Calculated properties

ωB97M-V/C-PCM//B3LYP-D4 gives aqueous-phase scission of the tin–oxygen bond in Sn(OH)2F-OSn(OH)3 (a molecular model for SnO2) by the HF2⁻ ion (3 added explicit waters, c(etchant) = 1 mol/L, via initial addition of the new group to the metal) (remark: this method missed its lab check; includes the metal's uptake of water; the metal may hold too few waters; forms with a further bridge, which can be much lower, were left out) a Gibbs energy of the reactant complex relative to the separated reactants (25 °C) of -121.8 kJ/mol, a Gibbs energy of the first transition state relative to the separated reactants (Sn-F forms and H transfer, 25 °C) of -102.2 kJ/mol, a Gibbs energy of the first intermediate relative to the separated reactants (with the bond whole and a new group other than water on the metal, 25 °C) of -151.9 kJ/mol, a Gibbs energy of the second transition state relative to the separated reactants (Sn-F forms and H transfer, 25 °C) of -112.6 kJ/mol, a Gibbs energy of the second intermediate relative to the separated reactants (with the bond whole and a new group other than water on the metal, 25 °C) of -190.1 kJ/mol and a Gibbs energy of the third transition state relative to the separated reactants (Sn-O forms and Sn-O breaks, 25 °C) of -113.4 kJ/mol.

r2SCAN-D4/SMD//B3LYP-D4 predicts that the aqueous-phase scission of the Si-O linkage by F⁻ in the Si(CH3)(OH)2-OSiH3 cluster representing a low-κ organosilicate dielectric (6 extra explicit H2O, [etchant] = 1 M, associative pathway) (remark: this method missed its lab check) has a Gibbs energy of the reactant complex relative to the separated reactants (25 °C) of -6.4 kJ/mol, a Gibbs energy of the first transition state relative to the separated reactants (Si-F forms, 25 °C) of 35.9 kJ/mol, a Gibbs energy of the intermediate relative to the separated reactants (adduct, 25 °C) of 32.0 kJ/mol, a Gibbs energy of the second transition state relative to the separated reactants (Si-O breaks, 25 °C) of 52.5 kJ/mol and a Gibbs energy of the product complex relative to the separated reactants (25 °C) of 8.5 kJ/mol.

ωB97M-V/SMD//B3LYP-D4 predicts that the aqueous oxidation of the Si-P bond of Si(OH)3-PH2 (a cluster model of phosphorus-doped silicon) by peracetic acid (microsolvated by 3 additional H2O, c(etchant) = 1 mol/L, oxidation in multiple steps) (remark: this method missed its lab check) has a Gibbs energy of the reactant complex relative to the separated reactants (25 °C) of 19.9 kJ/mol, a Gibbs energy of the first transition state relative to the separated reactants (P-O forms, O-O breaks and H transfer, 25 °C) of 88.3 kJ/mol, a Gibbs energy of the first intermediate relative to the separated reactants (with the bond whole after the oxidant has split, 25 °C) of -307.7 kJ/mol, a Gibbs energy of the second transition state relative to the separated reactants (Si-O forms, 25 °C) of -285.5 kJ/mol, a Gibbs energy of the second intermediate relative to the separated reactants (adduct after the oxidant has split, 25 °C) of -296.0 kJ/mol and a Gibbs energy of the product complex relative to the separated reactants (25 °C) of -409.5 kJ/mol.

LC-ωPBE-D3(BJ)/SMD//B3LYP-D4 predicts that the aqueous cleavage of the Ge-O bond of Ge(OH)3-OGe(OH)3 (a cluster model of GeO2) by F⁻ (1 further explicit water, etchant at 1 mol/L, associative path) (remark: this method missed its lab check; with so few waters the separated reactants lie too high, so the etchant seems too reactive) has a Gibbs energy of the reactant complex relative to the separated reactants (25 °C) of -29.0 kJ/mol, a Gibbs energy of the first transition state relative to the separated reactants (Ge-F forms, 25 °C) of -16.7 kJ/mol, a Gibbs energy of the intermediate relative to the separated reactants (adduct, 25 °C) of -35.5 kJ/mol, a Gibbs energy of the second transition state relative to the separated reactants (Ge-O breaks, 25 °C) of 25.0 kJ/mol and a Gibbs energy of the product complex relative to the separated reactants (25 °C) of -27.9 kJ/mol.

LC-ωPBE-D3(BJ)/SMD//B3LYP-D4 predicts that the aqueous cleavage of the Si-H bond of SiH-H on an edge of a ten-atom cage cut from silicon and capped with H, as on a (100) face (a cluster model of silicon) by HF with H3O⁺ (extra explicit H2O: 3, etchant: 1 mol/L, preassociated, pathway: direct, no adduct) (remark: this method missed its lab check) has a Gibbs energy of the reactant complex relative to the separated reactants (25 °C) of 29.9 kJ/mol, a Gibbs energy of the transition state relative to the separated reactants (Si-F forms, Si-H breaks and 3 H transfers, 25 °C) of 100.4 kJ/mol and a Gibbs energy of the product complex relative to the separated reactants (25 °C) of -34.6 kJ/mol.

PBE0-D3(BJ)/SMD//B3LYP-D4 predicts that the aqueous cleavage of the Hf-O bond of Hf(OH)3-OHf(OH)3 (a cluster model of HfO2) by H3PO4 (6 further explicit waters, etchant at 1 mol/L, a path on which the metal first binds the new group) (remark: this method missed its lab check; includes the metal's uptake of water; the metal may hold too few waters; forms with a further bridge, which can be much lower, were left out) has a Gibbs energy of the reactant complex relative to the separated reactants (25 °C) of -120.1 kJ/mol, a Gibbs energy of the first transition state relative to the separated reactants (Hf-O forms, 25 °C) of -72.3 kJ/mol, a Gibbs energy of the intermediate relative to the separated reactants (with the bond whole and a new group other than water on the metal, 25 °C) of -141.9 kJ/mol and a Gibbs energy of the product complex relative to the separated reactants (25 °C) of -130.3 kJ/mol.

r2SCAN-D4/SMD//B3LYP-D4 predicts that aqueous Ta-O scission with F⁻ as the etching species (TaO(OH)2-OTaO(OH)2 cluster for Ta2O5) (3 added explicit waters, c(etchant) = 1 mol/L, via initial addition of the new group to the metal) (remark: this method missed its lab check; includes the metal's uptake of water; the metal may hold too few waters; forms with a further bridge, which can be much lower, were left out) has a Gibbs energy of the reactant complex relative to the separated reactants (25 °C) of -68.5 kJ/mol, a Gibbs energy of the first transition state relative to the separated reactants (Ta-F forms, 25 °C) of -59.9 kJ/mol, a Gibbs energy of the intermediate relative to the separated reactants (with the bond whole and a new group other than water on the metal, 25 °C) of -114.4 kJ/mol and a Gibbs energy of the second transition state relative to the separated reactants (Ta-O breaks, 25 °C) of -54.7 kJ/mol.

ωB97M-V/SMD//B3LYP-D4 predicts that the aqueous cleavage of the Si-H bond of SiH2(GeH3)-H (a cluster model of SiGe) by water (helped by H3PO4) (3 further explicit waters, etchant at 1 mol/L, direct path with no adduct) (remark: this method missed its lab check) has a Gibbs energy of the reactant complex relative to the separated reactants (25 °C) of 26.3 kJ/mol, a Gibbs energy of the transition state relative to the separated reactants (Si-O forms, Si-H breaks and 4 H transfers, 25 °C) of 138.1 kJ/mol and a Gibbs energy of the product complex relative to the separated reactants (25 °C) of -24.8 kJ/mol.

LC-ωPBE-D3(BJ)/SMD//B3LYP-D4 gives Si-N bond breaking in silicon nitride (modeled by the cluster Si(OH)2F-NHSiH3) by an aqueous etchant of HF plus H3PO4 (3 more waters included explicitly, 1 mol dm⁻³ etchant with its components already associated, proceeds associatively) (remark: this method missed its lab check) a Gibbs energy of the reactant complex relative to the separated reactants (25 °C) of 12.0 kJ/mol, a Gibbs energy of the first transition state relative to the separated reactants (Si-O forms, 25 °C) of 46.9 kJ/mol, a Gibbs energy of the first intermediate relative to the separated reactants (adduct, 25 °C) of -0.5 kJ/mol, a Gibbs energy of the second transition state relative to the separated reactants (Si-F forms and H transfer, 25 °C) of 43.2 kJ/mol, a Gibbs energy of the second intermediate relative to the separated reactants (adduct, 25 °C) of -15.9 kJ/mol and a Gibbs energy of the third transition state relative to the separated reactants (Si-O breaks, 25 °C) of 9.1 kJ/mol.

r2SCAN-D4/SMD//B3LYP-D4 gives Si-H bond cleavage in Si(SiH3)3-H (Si cluster model) by aqueous HF (without additional explicit water molecules, etchant 1 mol L⁻¹, direct path (no adduct)) (remark: this method missed its lab check) a Gibbs energy of the reactant complex relative to the separated reactants (25 °C) of 16.2 kJ/mol, a Gibbs energy of the transition state relative to the separated reactants (Si-F forms, Si-H breaks and H transfer, 25 °C) of 162.8 kJ/mol and a Gibbs energy of the product complex relative to the separated reactants (25 °C) of -59.2 kJ/mol.

LC-ωPBE-D3(BJ)/SMD//B3LYP-D4 gives the water-only wet step that hydrolyses the Si-O bond of SiH(CH3)2-OSiH3 (silylated oxide or low-k film cluster model) (direct mechanism in pure water, no adduct, 3 extra explicit H2O) (remark: this method missed its lab check) a Gibbs energy of the reactant complex relative to the separated reactants (25 °C) of 22.8 kJ/mol, a Gibbs energy of the transition state relative to the separated reactants (Si-O forms, Si-O breaks and 4 H transfers, 25 °C) of 118.5 kJ/mol and a Gibbs energy of the product complex relative to the separated reactants (25 °C) of 30.0 kJ/mol.

PBE0-D3(BJ)/SMD//B3LYP-D4 gives the solution-phase Si-Si bond oxidation of SiH(OH)2-SiH3 (Si cluster model, oxidizer: H2SO5, solvent: water) (one-step oxidation mechanism, with 3 additional explicit waters, etchant as a preformed complex at 1 M) (remark: this method missed its lab check) a Gibbs energy of the reactant complex relative to the separated reactants (25 °C) of 10.7 kJ/mol, a Gibbs energy of the transition state relative to the separated reactants (2 Si-O bonds form, Si-Si breaks, O-O breaks and 3 H transfers, 25 °C) of 74.5 kJ/mol and a Gibbs energy of the product complex relative to the separated reactants (25 °C) of -523.7 kJ/mol.